Simulation summary

| crystal | space group | theory | lattice constant a [Å] | lattice parameter c [Å] |
|---|---|---|---|---|
| Nb3MnSe6 | #182 | r²SCAN | 6.077 | 13.16 |